Computed values

* one Ga atom on a free-standing 1H-WS2 sheet with a WS3 vacancy complex cut from the top side, three S neighbours of the missing W being absent: HSE06+rVV10 on r2SCAN+rVV10 geometries (remark: not checked against measurements; a trap on the path costs more to leave; from below, a trap on the path costs more to leave; leaving the opening costs more) Ea for penetration of the sheet from above, from the landing site 0.30 eV, Eb(bottom→top) through the sheet, referenced to the landing site 0.22 eV